Relaxed structures from a DFT study of the reaction S (adatom) + Si (top layer) → S (top layer) + Si (adatom) (incorporation of an adatom) on clean Si(001)-2×1, strained by −3.0% in its plane

They can include metastable forms and reference structures, such as a clean host or a free molecule. Learned potentials proposed many of the starting structures, and made any amorphous part.

A slab (H32SSi112), relaxed in r2SCAN+rVV10 with the first 64 atoms held:
145
Lattice="14.9135 0 0 0 14.9135 0 0 0 25" pbc="T T F"
H 1.864 0.753 6
H 5.593 0.753 6
H 9.321 0.753 6
H 13.049 0.753 6
H 1.864 2.975 6
H 5.593 2.975 6
H 9.321 2.975 6
H 13.049 2.975 6
H 1.864 4.482 6
H 5.593 4.482 6
H 9.321 4.482 6
H 13.049 4.482 6
H 1.864 6.704 6
H 5.593 6.704 6
H 9.321 6.704 6
H 13.049 6.704 6
H 1.864 8.21 6
H 5.593 8.21 6
H 9.321 8.21 6
H 13.049 8.21 6
H 1.864 10.432 6
H 5.593 10.432 6
H 9.321 10.432 6
H 13.049 10.432 6
H 1.864 11.938 6
H 5.593 11.938 6
H 9.321 11.938 6
H 13.049 11.938 6
H 1.864 14.16 6
H 5.593 14.16 6
H 9.321 14.16 6
H 13.049 14.16 6
Si 1.864 1.864 6.993
Si 5.593 1.864 6.993
Si 9.321 1.864 6.993
Si 13.049 1.864 6.993
Si 1.864 5.593 6.993
Si 5.593 5.593 6.993
Si 9.321 5.593 6.993
Si 13.049 5.593 6.993
Si 1.864 9.321 6.993
Si 5.593 9.321 6.993
Si 9.321 9.321 6.993
Si 13.049 9.321 6.993
Si 1.864 13.049 6.993
Si 5.593 13.049 6.993
Si 9.321 13.049 6.993
Si 13.049 13.049 6.993
Si 0 1.864 8.38
Si 3.728 1.864 8.38
Si 7.457 1.864 8.38
Si 11.185 1.864 8.38
Si 0 5.593 8.38
Si 3.728 5.593 8.38
Si 7.457 5.593 8.38
Si 11.185 5.593 8.38
Si 0 9.321 8.38
Si 3.728 9.321 8.38
Si 7.457 9.321 8.38
Si 11.185 9.321 8.38
Si 0 13.049 8.38
Si 3.728 13.049 8.38
Si 7.457 13.049 8.38
Si 11.185 13.049 8.38
Si 11.264 7.457 9.746
Si 14.887 7.457 9.748
Si 3.787 0 9.777
Si 7.43 0 9.77
Si 11.24 0 9.776
Si 14.888 0 9.773
Si 3.742 3.73 9.772
Si 7.42 3.735 9.787
Si 11.178 3.73 9.772
Si 14.875 3.722 9.757
Si 3.796 7.457 9.755
Si 7.429 7.457 9.76
Si 3.743 11.183 9.772
Si 7.421 11.178 9.787
Si 11.179 11.183 9.772
Si 14.875 11.192 9.757
Si 1.882 7.456 11.027
Si 9.36 7.456 11.012
Si 1.881 0 11.073
Si 9.333 0 11.071
Si 1.84 3.747 11.093
Si 9.304 3.778 11.14
Si 9.306 11.133 11.139
Si 1.841 11.166 11.092
Si 5.568 3.721 11.237
Si 13.032 3.684 11.191
Si 5.608 7.457 11.24
Si 13.083 7.457 11.23
Si 5.569 11.193 11.237
Si 13.033 11.231 11.192
Si 5.618 0.001 11.264
Si 13.071 0 11.259
Si 1.849 1.868 12.44
Si 9.304 1.867 12.443
Si 1.844 5.642 12.431
Si 1.844 9.272 12.43
Si 1.85 13.045 12.439
Si 9.306 13.045 12.441
Si 9.34 5.696 12.486
Si 9.34 9.216 12.485
Si 13.057 5.539 12.586
Si 13.057 9.375 12.585
Si 5.582 1.873 12.692
Si 13.03 1.867 12.686
Si 5.587 5.583 12.656
Si 5.587 9.331 12.655
Si 5.582 13.042 12.692
Si 13.03 13.048 12.687
Si 3.623 1.756 13.994
Si 11.074 1.757 13.994
Si 0.069 1.993 13.987
Si 7.532 2.011 14.001
Si 0.07 5.554 13.964
Si 3.631 5.72 13.964
Si 7.541 5.665 13.962
Si 11.187 5.724 13.964
Si 3.631 9.197 13.962
Si 7.541 9.249 13.962
Si 11.187 9.191 13.963
Si 0.071 9.361 13.964
Si 0.07 12.92 13.986
Si 7.534 12.904 13.998
Si 3.623 13.161 13.994
Si 11.073 13.16 13.994
Si 0.968 0 14.743
Si 2.709 3.744 14.723
Si 10.192 3.767 14.725
Si 10.191 11.149 14.724
Si 2.709 11.174 14.723
Si 8.424 0.001 14.762
S 7.508 7.457 15.214
Si 13.756 7.457 15.193
Si 1.031 7.459 15.277
Si 7.989 3.849 15.439
Si 7.989 11.066 15.437
Si 3.174 0.002 15.519
Si 10.638 0.002 15.53
Si 0.505 3.781 15.485
Si 0.505 11.133 15.486
Si 3.401 7.459 15.579
Si 11.404 7.458 15.596

A slab (H32SSi112), relaxed in r2SCAN+rVV10 with the first 64 atoms held:
145
Lattice="14.9135 0 0 0 14.9135 0 0 0 25" pbc="T T F"
H 1.864 0.753 6
H 5.593 0.753 6
H 9.321 0.753 6
H 13.049 0.753 6
H 1.864 2.975 6
H 5.593 2.975 6
H 9.321 2.975 6
H 13.049 2.975 6
H 1.864 4.482 6
H 5.593 4.482 6
H 9.321 4.482 6
H 13.049 4.482 6
H 1.864 6.704 6
H 5.593 6.704 6
H 9.321 6.704 6
H 13.049 6.704 6
H 1.864 8.21 6
H 5.593 8.21 6
H 9.321 8.21 6
H 13.049 8.21 6
H 1.864 10.432 6
H 5.593 10.432 6
H 9.321 10.432 6
H 13.049 10.432 6
H 1.864 11.938 6
H 5.593 11.938 6
H 9.321 11.938 6
H 13.049 11.938 6
H 1.864 14.16 6
H 5.593 14.16 6
H 9.321 14.16 6
H 13.049 14.16 6
Si 1.864 1.864 6.993
Si 5.593 1.864 6.993
Si 9.321 1.864 6.993
Si 13.049 1.864 6.993
Si 1.864 5.593 6.993
Si 5.593 5.593 6.993
Si 9.321 5.593 6.993
Si 13.049 5.593 6.993
Si 1.864 9.321 6.993
Si 5.593 9.321 6.993
Si 9.321 9.321 6.993
Si 13.049 9.321 6.993
Si 1.864 13.049 6.993
Si 5.593 13.049 6.993
Si 9.321 13.049 6.993
Si 13.049 13.049 6.993
Si 0 1.864 8.38
Si 3.728 1.864 8.38
Si 7.457 1.864 8.38
Si 11.185 1.864 8.38
Si 0 5.593 8.38
Si 3.728 5.593 8.38
Si 7.457 5.593 8.38
Si 11.185 5.593 8.38
Si 0 9.321 8.38
Si 3.728 9.321 8.38
Si 7.457 9.321 8.38
Si 11.185 9.321 8.38
Si 0 13.049 8.38
Si 3.728 13.049 8.38
Si 7.457 13.049 8.38
Si 11.185 13.049 8.38
Si 0.004 7.467 9.748
Si 3.784 -0.001 9.769
Si 7.452 0.003 9.784
Si 11.229 0.003 9.787
Si 14.872 0.004 9.781
Si 3.752 3.731 9.769
Si 7.398 3.728 9.771
Si 11.202 3.725 9.761
Si 14.872 3.718 9.753
Si 3.778 7.458 9.76
Si 7.427 7.458 9.756
Si 11.249 7.457 9.75
Si 3.753 11.183 9.769
Si 7.406 11.181 9.779
Si 11.209 11.185 9.766
Si 14.846 11.183 9.778
Si 9.343 7.441 11.03
Si 1.877 0.001 11.061
Si 9.345 0.026 11.125
Si 1.846 3.728 11.067
Si 9.3 3.699 11.067
Si 1.888 7.456 11.073
Si 1.844 11.187 11.063
Si 9.315 11.192 11.079
Si 13.043 3.686 11.203
Si 5.603 7.456 11.227
Si 13.096 7.482 11.193
Si 5.618 14.911 11.243
Si 13.05 0.021 11.281
Si 5.568 3.728 11.253
Si 5.572 11.181 11.258
Si 13.008 11.185 11.266
Si 1.852 1.863 12.429
Si 1.85 5.59 12.436
Si 9.272 5.586 12.379
Si 1.86 9.326 12.429
Si 9.335 9.291 12.391
Si 1.857 13.051 12.427
Si 9.335 1.894 12.51
Si 13.122 5.589 12.53
Si 9.315 13.045 12.46
Si 5.586 1.859 12.674
Si 12.998 1.891 12.734
Si 5.567 5.613 12.671
Si 5.574 9.298 12.68
Si 13.043 9.296 12.685
Si 5.588 13.048 12.682
Si 13.033 13.054 12.697
Si 11.153 5.606 13.733
Si 7.558 5.511 13.91
Si 7.59 9.378 13.899
Si 3.632 1.745 13.973
Si 0.074 1.986 13.977
Si 7.509 2.041 13.997
Si 0.054 5.471 13.975
Si 3.625 5.71 13.987
Si 3.626 9.196 13.995
Si 11.068 9.239 13.989
Si 0.083 9.441 13.978
Si 0.083 12.933 13.98
Si 7.533 12.923 13.996
Si 3.632 13.169 13.978
Si 11.089 13.193 14.023
Si 11.053 1.924 14.105
Si 0.98 0.006 14.726
Si 2.728 3.724 14.724
Si 0.958 7.447 14.722
Si 2.734 11.187 14.729
Si 8.401 0.036 14.76
Si 10.156 11.219 14.771
S 7.982 7.457 15.071
Si 10.24 3.887 15.181
Si 10.311 7.331 15.162
Si 3.185 0.002 15.513
Si 10.603 0.056 15.501
Si 0.516 3.731 15.513
Si 7.879 3.828 15.523
Si 3.159 7.448 15.526
Si 7.944 11.107 15.487
Si 0.528 11.186 15.519
Si 11.54 5.606 16.109

A slab (H32SSi112), relaxed in r2SCAN+rVV10 with the first 64 atoms held:
145
Lattice="14.9135 0 0 0 14.9135 0 0 0 25" pbc="T T F"
H 1.864 0.753 6
H 5.593 0.753 6
H 9.321 0.753 6
H 13.049 0.753 6
H 1.864 2.975 6
H 5.593 2.975 6
H 9.321 2.975 6
H 13.049 2.975 6
H 1.864 4.482 6
H 5.593 4.482 6
H 9.321 4.482 6
H 13.049 4.482 6
H 1.864 6.704 6
H 5.593 6.704 6
H 9.321 6.704 6
H 13.049 6.704 6
H 1.864 8.21 6
H 5.593 8.21 6
H 9.321 8.21 6
H 13.049 8.21 6
H 1.864 10.432 6
H 5.593 10.432 6
H 9.321 10.432 6
H 13.049 10.432 6
H 1.864 11.938 6
H 5.593 11.938 6
H 9.321 11.938 6
H 13.049 11.938 6
H 1.864 14.16 6
H 5.593 14.16 6
H 9.321 14.16 6
H 13.049 14.16 6
Si 1.864 1.864 6.993
Si 5.593 1.864 6.993
Si 9.321 1.864 6.993
Si 13.049 1.864 6.993
Si 1.864 5.593 6.993
Si 5.593 5.593 6.993
Si 9.321 5.593 6.993
Si 13.049 5.593 6.993
Si 1.864 9.321 6.993
Si 5.593 9.321 6.993
Si 9.321 9.321 6.993
Si 13.049 9.321 6.993
Si 1.864 13.049 6.993
Si 5.593 13.049 6.993
Si 9.321 13.049 6.993
Si 13.049 13.049 6.993
Si 0 1.864 8.38
Si 3.728 1.864 8.38
Si 7.457 1.864 8.38
Si 11.185 1.864 8.38
Si 0 5.593 8.38
Si 3.728 5.593 8.38
Si 7.457 5.593 8.38
Si 11.185 5.593 8.38
Si 0 9.321 8.38
Si 3.728 9.321 8.38
Si 7.457 9.321 8.38
Si 11.185 9.321 8.38
Si 0 13.049 8.38
Si 3.728 13.049 8.38
Si 7.457 13.049 8.38
Si 11.185 13.049 8.38
Si 14.896 0.011 9.74
Si 3.769 0.001 9.77
Si 7.421 0.003 9.777
Si 11.211 -0.001 9.76
Si 3.777 3.732 9.764
Si 7.439 3.724 9.782
Si 11.223 3.721 9.786
Si 14.872 3.729 9.778
Si 3.749 7.454 9.764
Si 7.415 7.459 9.775
Si 11.234 7.459 9.752
Si 14.854 7.462 9.772
Si 3.763 11.181 9.76
Si 7.418 11.182 9.767
Si 11.218 11.188 9.774
Si 14.884 11.176 9.762
Si 9.341 7.473 11.046
Si 1.875 3.734 11.061
Si 9.332 3.699 11.122
Si 1.845 7.457 11.064
Si 1.869 11.186 11.068
Si 9.312 11.16 11.081
Si 1.862 14.911 11.063
Si 9.322 14.888 11.09
Si 13.068 0.039 11.174
Si 5.604 3.741 11.241
Si 5.569 7.453 11.237
Si 5.585 11.165 11.226
Si 13.06 11.152 11.229
Si 13.046 3.743 11.272
Si 13.027 7.487 11.257
Si 5.59 14.912 11.254
Si 1.874 1.866 12.417
Si 1.862 5.594 12.431
Si 9.351 5.618 12.405
Si 1.848 9.32 12.43
Si 9.361 9.305 12.442
Si 9.23 13.019 12.45
Si 1.831 13.052 12.432
Si 9.357 1.808 12.502
Si 13.11 13.079 12.535
Si 5.54 13.024 12.649
Si 5.579 1.878 12.667
Si 13.069 1.852 12.675
Si 5.588 5.606 12.686
Si 13.033 5.624 12.684
Si 5.573 9.303 12.67
Si 12.978 9.334 12.732
Si 11.151 13.073 13.753
Si 7.605 5.58 13.903
Si 7.575 9.354 13.89
Si 0.105 1.744 13.966
Si 3.636 1.991 13.979
Si 7.514 1.99 13.993
Si 3.635 5.482 13.987
Si 0.078 5.726 13.979
Si 11.077 5.771 13.988
Si 0.059 9.206 13.966
Si 3.624 9.446 13.981
Si 7.441 12.798 13.988
Si 3.61 12.922 13.971
Si 0.04 13.175 13.977
Si 11.165 1.734 14.057
Si 11.022 9.32 14.086
Si 2.732 0.002 14.708
Si 0.977 3.739 14.715
Si 10.247 3.752 14.732
Si 2.724 7.465 14.729
Si 0.945 11.193 14.714
Si 8.23 14.834 14.727
S 7.968 7.461 15.085
Si 10.243 11.283 15.178
Si 10.503 14.764 15.326
Si 8.031 3.808 15.431
Si 0.525 0.001 15.508
Si 3.178 3.733 15.516
Si 0.519 7.471 15.515
Si 10.388 7.491 15.536
Si 7.877 11.051 15.508
Si 3.153 11.19 15.517
Si 11.739 12.853 16.053

A slab (H32SSi112), relaxed in r2SCAN+rVV10 with the first 64 atoms held:
145
Lattice="14.9135 0 0 0 14.9135 0 0 0 25" pbc="T T F"
H 1.864 0.753 6
H 5.593 0.753 6
H 9.321 0.753 6
H 13.049 0.753 6
H 1.864 2.975 6
H 5.593 2.975 6
H 9.321 2.975 6
H 13.049 2.975 6
H 1.864 4.482 6
H 5.593 4.482 6
H 9.321 4.482 6
H 13.049 4.482 6
H 1.864 6.704 6
H 5.593 6.704 6
H 9.321 6.704 6
H 13.049 6.704 6
H 1.864 8.21 6
H 5.593 8.21 6
H 9.321 8.21 6
H 13.049 8.21 6
H 1.864 10.432 6
H 5.593 10.432 6
H 9.321 10.432 6
H 13.049 10.432 6
H 1.864 11.938 6
H 5.593 11.938 6
H 9.321 11.938 6
H 13.049 11.938 6
H 1.864 14.16 6
H 5.593 14.16 6
H 9.321 14.16 6
H 13.049 14.16 6
Si 1.864 1.864 6.993
Si 5.593 1.864 6.993
Si 9.321 1.864 6.993
Si 13.049 1.864 6.993
Si 1.864 5.593 6.993
Si 5.593 5.593 6.993
Si 9.321 5.593 6.993
Si 13.049 5.593 6.993
Si 1.864 9.321 6.993
Si 5.593 9.321 6.993
Si 9.321 9.321 6.993
Si 13.049 9.321 6.993
Si 1.864 13.049 6.993
Si 5.593 13.049 6.993
Si 9.321 13.049 6.993
Si 13.049 13.049 6.993
Si 0 1.864 8.38
Si 3.728 1.864 8.38
Si 7.457 1.864 8.38
Si 11.185 1.864 8.38
Si 0 5.593 8.38
Si 3.728 5.593 8.38
Si 7.457 5.593 8.38
Si 11.185 5.593 8.38
Si 0 9.321 8.38
Si 3.728 9.321 8.38
Si 7.457 9.321 8.38
Si 11.185 9.321 8.38
Si 0 13.049 8.38
Si 3.728 13.049 8.38
Si 7.457 13.049 8.38
Si 11.185 13.049 8.38
Si 0.001 0.011 9.745
Si 3.789 0.001 9.767
Si 7.441 0.003 9.77
Si 11.229 -0.001 9.77
Si 3.755 3.732 9.766
Si 7.419 3.723 9.789
Si 11.202 3.722 9.777
Si 14.849 3.729 9.774
Si 3.774 7.455 9.76
Si 7.439 7.459 9.767
Si 11.257 7.459 9.761
Si 14.881 7.462 9.778
Si 3.739 11.181 9.764
Si 7.398 11.182 9.774
Si 11.196 11.188 9.766
Si 14.86 11.175 9.757
Si 9.359 7.475 11.048
Si 1.847 3.735 11.059
Si 9.317 3.701 11.12
Si 1.88 7.461 11.068
Si 1.836 11.184 11.068
Si 9.296 11.166 11.082
Si 1.888 14.912 11.065
Si 9.334 14.892 11.093
Si 13.095 0.038 11.19
Si 5.602 7.451 11.224
Si 13.031 11.15 11.215
Si 5.555 11.164 11.237
Si 5.619 14.912 11.241
Si 5.574 3.739 11.251
Si 13.015 3.742 11.26
Si 13.061 7.486 11.27
Si 1.871 1.869 12.416
Si 1.864 5.594 12.429
Si 9.352 5.619 12.405
Si 1.851 9.323 12.438
Si 9.363 9.311 12.443
Si 1.831 13.051 12.43
Si 9.354 1.813 12.505
Si 9.228 13.025 12.454
Si 13.111 13.065 12.537
Si 5.541 13.034 12.647
Si 5.575 1.87 12.667
Si 13.067 1.861 12.676
Si 5.588 5.612 12.684
Si 13.033 5.614 12.686
Si 5.58 9.292 12.669
Si 12.981 9.341 12.733
Si 11.152 13.066 13.754
Si 7.605 5.581 13.902
Si 7.581 9.354 13.893
Si 3.632 1.742 13.98
Si 0.103 1.989 13.968
Si 7.508 1.996 13.993
Si 0.082 5.481 13.973
Si 3.636 5.715 13.989
Si 11.077 5.765 13.991
Si 3.634 9.198 13.985
Si 0.059 9.448 13.977
Si 7.44 12.807 13.988
Si 0.04 12.936 13.981
Si 3.609 13.158 13.966
Si 11.162 1.745 14.059
Si 11.023 9.33 14.089
Si 2.737 3.73 14.725
Si 10.23 3.755 14.736
Si 0.97 7.469 14.723
Si 2.716 11.176 14.718
Si 8.229 14.842 14.722
Si 0.972 14.906 14.713
S 7.983 7.462 15.085
Si 10.238 11.289 15.183
Si 10.499 14.767 15.313
Si 8.014 3.812 15.439
Si 0.532 3.733 15.512
Si 3.17 7.458 15.52
Si 10.395 7.493 15.534
Si 7.869 11.056 15.512
Si 0.506 11.193 15.51
Si 3.178 14.902 15.51
Si 11.729 12.868 16.06

A slab (H32SSi112), relaxed in r2SCAN+rVV10 with the first 64 atoms held:
145
Lattice="14.9135 0 0 0 14.9135 0 0 0 25" pbc="T T F"
H 1.864 0.753 6
H 5.593 0.753 6
H 9.321 0.753 6
H 13.049 0.753 6
H 1.864 2.975 6
H 5.593 2.975 6
H 9.321 2.975 6
H 13.049 2.975 6
H 1.864 4.482 6
H 5.593 4.482 6
H 9.321 4.482 6
H 13.049 4.482 6
H 1.864 6.704 6
H 5.593 6.704 6
H 9.321 6.704 6
H 13.049 6.704 6
H 1.864 8.21 6
H 5.593 8.21 6
H 9.321 8.21 6
H 13.049 8.21 6
H 1.864 10.432 6
H 5.593 10.432 6
H 9.321 10.432 6
H 13.049 10.432 6
H 1.864 11.938 6
H 5.593 11.938 6
H 9.321 11.938 6
H 13.049 11.938 6
H 1.864 14.16 6
H 5.593 14.16 6
H 9.321 14.16 6
H 13.049 14.16 6
Si 1.864 1.864 6.993
Si 5.593 1.864 6.993
Si 9.321 1.864 6.993
Si 13.049 1.864 6.993
Si 1.864 5.593 6.993
Si 5.593 5.593 6.993
Si 9.321 5.593 6.993
Si 13.049 5.593 6.993
Si 1.864 9.321 6.993
Si 5.593 9.321 6.993
Si 9.321 9.321 6.993
Si 13.049 9.321 6.993
Si 1.864 13.049 6.993
Si 5.593 13.049 6.993
Si 9.321 13.049 6.993
Si 13.049 13.049 6.993
Si 0 1.864 8.38
Si 3.728 1.864 8.38
Si 7.457 1.864 8.38
Si 11.185 1.864 8.38
Si 0 5.593 8.38
Si 3.728 5.593 8.38
Si 7.457 5.593 8.38
Si 11.185 5.593 8.38
Si 0 9.321 8.38
Si 3.728 9.321 8.38
Si 7.457 9.321 8.38
Si 11.185 9.321 8.38
Si 0 13.049 8.38
Si 3.728 13.049 8.38
Si 7.457 13.049 8.38
Si 11.185 13.049 8.38
Si 7.448 7.446 9.734
Si 11.263 7.455 9.746
Si 11.238 0.001 9.773
Si 3.753 3.736 9.778
Si 7.403 3.73 9.776
Si 11.207 3.725 9.763
Si 14.867 3.736 9.785
Si 3.767 7.457 9.758
Si 14.898 7.454 9.765
Si 3.742 11.182 9.772
Si 7.412 11.193 9.759
Si 11.195 11.191 9.76
Si 14.844 11.186 9.772
Si 3.784 14.912 9.782
Si 7.424 14.908 9.782
Si 14.903 14.911 9.78
Si 9.355 7.455 11.01
Si 9.309 3.718 11.073
Si 1.857 3.757 11.102
Si 1.879 7.479 11.081
Si 1.83 11.213 11.074
Si 9.3 11.19 11.075
Si 1.893 14.9 11.102
Si 9.336 14.907 11.076
Si 13.072 0.004 11.245
Si 13.017 3.725 11.246
Si 5.624 7.417 11.175
Si 13.076 7.457 11.232
Si 5.588 11.209 11.219
Si 12.999 11.2 11.238
Si 5.573 3.719 11.262
Si 5.605 14.884 11.28
Si 1.872 1.876 12.441
Si 9.319 1.859 12.445
Si 9.348 5.616 12.38
Si 1.769 9.345 12.435
Si 9.311 9.292 12.38
Si 1.896 5.644 12.485
Si 5.649 9.285 12.539
Si 1.885 13.039 12.488
Si 9.308 13.046 12.453
Si 12.976 9.323 12.64
Si 5.59 1.852 12.692
Si 13.046 1.866 12.685
Si 5.612 5.61 12.674
Si 13.02 5.597 12.662
Si 5.546 13.014 12.736
Si 13.034 13.061 12.679
Si 3.688 9.301 13.748
Si 7.617 5.561 13.892
Si 7.568 9.341 13.888
Si 3.643 1.719 14.001
Si 11.095 1.745 13.998
Si 0.093 1.979 13.978
Si 7.54 1.997 13.993
Si 0.054 5.473 13.973
Si 3.701 5.703 14.042
Si 11.066 5.74 13.968
Si 11.034 9.189 13.953
Si 14.889 9.523 13.962
Si 0.068 12.932 13.98
Si 7.523 12.891 13.998
Si 11.09 13.171 14.001
Si 3.596 13.003 14.087
Si 10.199 3.741 14.705
Si 0.784 7.518 14.679
Si 10.168 11.184 14.703
Si 0.982 14.902 14.736
Si 2.76 3.71 14.764
Si 8.423 14.898 14.76
S 7.966 7.453 15.072
Si 2.807 11.056 15.205
Si 3.045 7.592 15.301
Si 10.633 0.002 15.527
Si 0.544 3.734 15.505
Si 7.996 3.819 15.458
Si 10.382 7.468 15.506
Si 7.959 11.073 15.464
Si 0.431 11.201 15.543
Si 3.177 14.868 15.509
Si 4.299 9.468 16.06

A slab (H32SSi112), relaxed in r2SCAN+rVV10 with the first 64 atoms held:
145
Lattice="14.9135 0 0 0 14.9135 0 0 0 25" pbc="T T F"
H 1.864 0.753 6
H 5.593 0.753 6
H 9.321 0.753 6
H 13.049 0.753 6
H 1.864 2.975 6
H 5.593 2.975 6
H 9.321 2.975 6
H 13.049 2.975 6
H 1.864 4.482 6
H 5.593 4.482 6
H 9.321 4.482 6
H 13.049 4.482 6
H 1.864 6.704 6
H 5.593 6.704 6
H 9.321 6.704 6
H 13.049 6.704 6
H 1.864 8.21 6
H 5.593 8.21 6
H 9.321 8.21 6
H 13.049 8.21 6
H 1.864 10.432 6
H 5.593 10.432 6
H 9.321 10.432 6
H 13.049 10.432 6
H 1.864 11.938 6
H 5.593 11.938 6
H 9.321 11.938 6
H 13.049 11.938 6
H 1.864 14.16 6
H 5.593 14.16 6
H 9.321 14.16 6
H 13.049 14.16 6
Si 1.864 1.864 6.993
Si 5.593 1.864 6.993
Si 9.321 1.864 6.993
Si 13.049 1.864 6.993
Si 1.864 5.593 6.993
Si 5.593 5.593 6.993
Si 9.321 5.593 6.993
Si 13.049 5.593 6.993
Si 1.864 9.321 6.993
Si 5.593 9.321 6.993
Si 9.321 9.321 6.993
Si 13.049 9.321 6.993
Si 1.864 13.049 6.993
Si 5.593 13.049 6.993
Si 9.321 13.049 6.993
Si 13.049 13.049 6.993
Si 0 1.864 8.38
Si 3.728 1.864 8.38
Si 7.457 1.864 8.38
Si 11.185 1.864 8.38
Si 0 5.593 8.38
Si 3.728 5.593 8.38
Si 7.457 5.593 8.38
Si 11.185 5.593 8.38
Si 0 9.321 8.38
Si 3.728 9.321 8.38
Si 7.457 9.321 8.38
Si 11.185 9.321 8.38
Si 0 13.049 8.38
Si 3.728 13.049 8.38
Si 7.457 13.049 8.38
Si 11.185 13.049 8.38
Si 3.754 0 9.773
Si 7.397 0 9.772
Si 11.208 0 9.772
Si 14.854 0 9.774
Si 3.776 3.731 9.777
Si 7.449 3.738 9.786
Si 11.216 3.728 9.77
Si 14.911 3.722 9.751
Si 3.754 7.457 9.751
Si 7.388 7.457 9.766
Si 11.214 7.457 9.752
Si 14.843 7.457 9.753
Si 3.777 11.183 9.777
Si 7.45 11.176 9.786
Si 11.217 11.185 9.771
Si 14.912 11.191 9.752
Si 1.838 7.457 11.024
Si 9.306 7.456 11.034
Si 1.845 0.001 11.069
Si 9.3 0 11.069
Si 1.874 3.746 11.092
Si 9.344 3.774 11.13
Si 9.345 11.139 11.131
Si 1.875 11.169 11.092
Si 5.613 3.728 11.247
Si 13.081 3.684 11.185
Si 5.556 7.457 11.241
Si 13.028 7.456 11.237
Si 5.613 11.186 11.248
Si 13.082 11.228 11.186
Si 5.571 0 11.262
Si 13.025 -0.001 11.26
Si 1.863 1.867 12.435
Si 9.32 1.869 12.433
Si 1.901 5.641 12.423
Si 1.902 9.275 12.422
Si 1.865 13.048 12.436
Si 9.322 13.045 12.434
Si 9.389 5.676 12.492
Si 9.39 9.235 12.492
Si 13.018 5.53 12.586
Si 13.019 9.382 12.587
Si 5.598 1.872 12.692
Si 13.056 1.869 12.683
Si 5.536 5.594 12.673
Si 5.535 9.32 12.673
Si 5.599 13.042 12.692
Si 13.056 13.043 12.683
Si 0.051 5.674 13.902
Si 7.52 5.742 13.912
Si 0.053 9.238 13.902
Si 7.52 9.17 13.912
Si 0.096 1.757 13.99
Si 7.559 1.79 13.993
Si 3.638 1.986 13.986
Si 11.096 1.986 13.975
Si 3.592 5.628 14.019
Si 11.174 5.597 14.022
Si 3.591 9.287 14.019
Si 11.174 9.313 14.022
Si 3.639 12.929 13.987
Si 11.097 12.926 13.977
Si 7.559 13.123 13.993
Si 0.096 13.153 13.989
Si 2.735 0 14.733
Si 10.203 -0.001 14.73
Si 1.017 3.736 14.764
Si 8.479 3.786 14.773
Si 8.479 11.127 14.772
Si 1.021 11.175 14.763
S 7.628 7.456 15.243
Si 1.117 7.458 15.281
Si 13.804 7.455 15.332
Si 7.998 0 15.507
Si 3.221 3.78 15.468
Si 10.687 3.773 15.462
Si 3.463 7.458 15.549
Si 11.459 7.454 15.479
Si 3.225 11.134 15.469
Si 10.686 11.138 15.462
Si 0.529 14.912 15.524
